Calculated properties

crystal; space group; system; theory; result
MgGeN2; R3m; -; DFT-PBEsol; atomic volume 12.0 Å^3/atom
Fe3CoNi2; C2/m; -; DFT-PBE; net magnetic moment μ 1.76 μ_B/atom
Ni2In3; -; (0001) film, about 10 Å thick, with Ga for the outermost In; vdW-DF; workfunction 4.48 eV
AgCuBr2(11-20) surface; R3m; 4.2 Å film; DFT-PBE; "average nearest-neighbor distance 2.451 Å; geometric slab thickness excluding atomic radii 2.719 Å; closest atom–atom distance 2.386 Å"